C4 Nb1 Ti4 (I4/m), (101)-oriented surface, outermost layer Ti, subsurface C and Ti by r²SCAN => work function φ 3.2 eV
Cu4 In1 Y1 (F-43m), (100)-oriented surface, outermost layer Y, subsurface 2 Cu by r²SCAN => work function φ 2.9 eV